Calculated properties

r²SCAN+rVV10 gives Zr$_4$Rb$_5$F$_{21}$ (space group P2$_1$, no. 4) a formation energy per atom of -3.82 eV/atom.